Simulation summary

We ran RPBE//rev-vdW-DF2 on the reaction Ru(acac)3* → Ru(acac)2* + acac* on Ru(10-11) (acac: acetylacetonate) (remark: close to its periodic image, so may depend on the cell's size) and found that its activation barrier relative to the adsorbed reactant is 0.28 eV.
We ran optB88-vdW//rev-vdW-DF2 on the reaction Cu(hfac)2* → Cu(hfac)* + hfac* on Al-terminated θ-CuAl2(001) precovered with 15.9 Al per nm² (1.83 nm² cell, hfac: hexafluoroacetylacetonate) (remark: the same calculation in rev-vdW-DF2 missed its lab check on clean surfaces' barriers; it may split as it lands) and found that its activation barrier relative to the adsorbed reactant is 0.06 eV.
We ran RPBE//rev-vdW-DF2 on C₂H₆_ad → 2 CH₃_ad on Co/Si-terminated CoSi(100) (remark: the reactant is unbound in this method, so this means little) and found that its activation barrier relative to the adsorbed reactant is 2.42 eV.
We ran RPBE//rev-vdW-DF2 on the elementary step SiBr₂Cl₂* + * → SiBr₂Cl* + Cl* on NbSi₂(10-12) with Si termination (remark: a lower path, on which other bonds change too, may exist; the reactant is unbound in this method, so this means little) and found that its activation barrier relative to the adsorbed reactant is 0.68 eV.
We ran r²SCAN+rVV10//rev-vdW-DF2 on the reaction ScCpCl* → ScCl* + (Cp)* on Sc/Si-terminated ScSi(010) (axes c < a < b) (remark: the same calculation in rev-vdW-DF2 missed its lab check; the program warned about an electronic state; a much lower path may exist) and found that its activation barrier relative to the adsorbed reactant is 1.61 eV.
We ran optB88-vdW//rev-vdW-DF2 on COH* → CO* + H* on the Si-terminated C54-TiSi₂(111) surface (remark: the same calculation in rev-vdW-DF2 missed its lab check) and found that its activation barrier relative to the adsorbed reactant is 0.58 eV.
When the reaction Mo(N(CH3)2)4* → Mo(N(CH3)2)3* + N(CH3)2* on Mo/N-terminated β-Mo2N(001) is calculated with rev-vdW-DF2 (remark: this method missed its lab check), the activation barrier relative to the adsorbed reactant is 0.15 eV and the transition-state energy referenced to the vapour-phase reactant is -3.88 eV.
We ran optB88-vdW//rev-vdW-DF2 on the reaction Al(CH3CH(CH2)CH3)Cl* → AlCl* + CH3CH(CH2)CH3* on Al/Ir-terminated IrAl(110) (remark: the same calculation in rev-vdW-DF2 missed its lab check) and found that its activation barrier relative to the adsorbed reactant is 0.65 eV.
We ran rev-vdW-DF2 on the reaction SiH3CH2CHCH2* → CH2CHCH2* + SiH3* on Si-terminated PtSi(011) (axes b < a < c) (remark: this method missed its lab check) and found that its activation barrier relative to the adsorbed reactant is 1.03 eV and its transition-state energy referenced to the vapour-phase reactant is -0.67 eV.
When the reaction Mo((CH3)3CN)2(N(CH3)2)2* → Mo((CH3)3CN)(N(CH3)2)2* + (CH3)3CN* on Si-terminated hexagonal MoSi2(10-11) is calculated with r²SCAN+rVV10//rev-vdW-DF2 (remark: the same calculation in rev-vdW-DF2 missed its lab check; the saddle has no imaginary mode on a rigid slab), the activation barrier relative to the adsorbed reactant is 0.44 eV and the transition-state energy referenced to the vapour-phase reactant is -2.37 eV.
When the surface reaction CCC_ads → C2_ads + C_ads at the Al/Co-terminated (110) surface of CoAl is calculated with r²SCAN+rVV10//rev-vdW-DF2 (remark: the same calculation in rev-vdW-DF2 missed its lab check; the energy of spin polarization is rev-vdW-DF2's; the program warned about an electronic state; the slab's lower magnetic state isn't used), the activation barrier relative to the adsorbed reactant is 1.14 eV.
We ran r²SCAN+rVV10//rev-vdW-DF2 on the reaction Al(N(CH3)2)Br* → Al(N(CH3)2)* + Br* on Al/Sc-terminated Al3Sc(111) (remark: the same calculation in rev-vdW-DF2 missed its lab check) and found that its activation barrier relative to the adsorbed reactant is 0.42 eV.